First-principles data

Q: What does r²SCAN give for In3Ga3PAs5 (space group R3) (+1% uniaxial strain along [0001], other dimensions held)?
A: The mean distance to the nearest neighbour is 2.500 Å, the shortest distance from P to its first shell of neighbours is 2.443 Å and the longest distance from P to its first shell of neighbours is 2.598 Å.

Q: What does GLLB-SC give for 1T-PtS2 (under biaxial strain of +3% in the (10-10) plane, other dimensions fixed)?
A: The mean electron effective mass is 0.34 electron masses.

Task: estimate the r²SCAN result for InGa3Al3As7 (space group R3m) (on the lattice of InGa3Al3P7).
Answer: bulk modulus 112 GPa

Q: What does PET-OMAD-S (machine-learned potential) give for In3B2N5 (space group #12)?
A: The formation energy is 0.30 eV per atom.

Q: What does r²SCAN give for NaHTe (space group P21/m)?
A: The shear modulus (Hill average) is 7.08 GPa, the Young's modulus (Hill average) is 18.47 GPa, the Poisson's ratio (Hill average) is 0.304, the longitudinal speed of sound in a polycrystal is 2.687 km/s and the transverse speed of sound in a polycrystal is 1.427 km/s.

Task: estimate the PET-MAD-S 1.6 (machine-learned potential) result for Pb3MgS4 (space group Pmn21).
Answer: formation energy -0.88 eV per atom

Q: What does rVV10 give for PtV2S6 (space group #12)?
A: The computed band gap is 0.00 eV.

Q: What does r²SCAN give for SrPd2SnP (space group #107)?
A: The volume is 20.6 Å³ per atom.